Crystal	System	Functional	Remark	Energy of the Cl interstitial or interstitialcy above the most stable state of Cl there [eV]
chlorine diffusing along a symmetric Σ3 (112)[1-10] tilt grain boundary in BCC tungsten	-	PBEsol	the same calculation in r2SCAN missed its lab check; metastable, as the host can rebuild around the defect	1.92
chlorine diffusion along the CSL heterointerface of Cu(111) and Al-terminated α-phase Al2O3(0001)	13:4 coincidence cell, rotation angle 13.9°, Al2O3 strained by -4.2% and -4.2%	PBEsol	the same calculation in r2SCAN missed its lab check; an idealized interface; metastable, as the host can rebuild around the defect; the cell's two interfaces act on each other across the thin layer	0.75